Computed values

NiAlW2O8 in P1 / r2SCAN+U and HSE06 / highest polar longitudinal optical phonon frequency 890 cm^-1
hexagonal yttrium(III) nitride (YN) in P6$_3$/mmc, 300 K / r²SCAN / median phonon group velocity (heat-carrying modes, κ$_{max}$ direction) 3.4 km/s / median lifetime of heat-carrying phonons along the direction of highest thermal conductivity 29 ps
monoclinic O$_3$TiY in Cc / r2SCAN+U and HSE06 / peak electromechanical coupling k² of the shear thickness mode 3.1 % / highest e$_{31}$,f under substrate clamping 0.92 C m⁻² / highest figure of merit for piezoelectric energy harvesting 4.4 GPa
Hf2RuPdSb2 in I-42d / HSE06 + SOC / intrinsic conductivity normalised by the relaxation time τ at 600 K 0.00016 ×10¹⁸ per Ω m s / intrinsic conductivity normalised by the relaxation time τ at 900 K 0.011 ×10¹⁸ per Ω m s
monoclinic barium calcium borate fluoride (BaCa(BO$_3$)F) in Cm / r²SCAN (remark: signs depend on the cell's orientation) / electrooptic constant r$_{42}$ 0.38 pm/V / electrooptic constant r$_{21}$ -0.30 pm/V / electrooptic constant r$_{53}$ 0.15 pm/V / electrooptic constant r$_{11}$ -0.11 pm/V
rock-salt lanthanum monophosphide / HSE06 + SOC / intrinsic thermopower at 300 K with a scattering rate proportional to the density of states -129 μV K⁻¹ / intrinsic thermopower at 600 K with a scattering rate proportional to the density of states -104 μV K⁻¹ / intrinsic thermopower at 900 K with a scattering rate proportional to the density of states -95 μV K⁻¹
orthorhombic molybdenum dioxydifluoride (MoO$_2$F$_2$) in Pmc2$_1$, CB electrons / HSE06 + SOC / S at carrier concentration 1e+18 cm⁻³ and T = 600 K -671 μV K⁻¹ / S at carrier concentration 1e+19 cm⁻³ and T = 600 K -472 μV K⁻¹ / S at carrier concentration 1e+20 cm⁻³ and T = 600 K -274 μV K⁻¹ / S at carrier concentration 1e+21 cm⁻³ and T = 600 K -82 μV K⁻¹
rhombohedral Al$_3$CoO$_6$ in R3 / r2SCAN+U (remark: signs depend on the cell's orientation) / piezoelectric constant e$_{11}$ -0.10 C m⁻² / piezoelectric constant e$_{14}$ -0.01 C m⁻² / piezoelectric constant e$_{15}$ 0.22 C m⁻² / piezoelectric constant e$_{22}$ 0.11 C m⁻² / piezoelectric constant e$_{31}$ 0.25 C m⁻² / piezoelectric constant e$_{33}$ -0.06 C m⁻²
La5Sn2O12 in C2/m / r²SCAN / average vibrational frequency of the lanthanum atoms 125 cm^-1 / average vibrational frequency of the tin atoms 195 cm^-1 / average vibrational frequency of the oxygen atoms 360 cm^-1
trigonal AlF$_6$LiPd in P-31c / r2SCAN and HSE06 / highest polar longitudinal optical phonon frequency 712 cm^-1
SrIr2Ge2 in I4/mmm / r²SCAN / electrical resistivity along the a axis at 300 K 25 μΩ cm / electrical resistivity along the c axis at 300 K 12 μΩ cm
hexagonal Ca$_7$Cl$_2$H$_{12}$ in P-6 / r²SCAN (remark: signs depend on the cell's orientation) / piezoelectric constant d11 2.0 pC/N / piezoelectric constant d22 1.4 pC/N